Simulation summary

r2SCAN gives NRh2Zr2(01-13) surface in P-3m1, trigonal a surface energy of 1.4 J/m². PBEsol predicts that Al2MgNb(212) surface in P4/mmm, tetragonal has a surface energy of 1.4 J/m².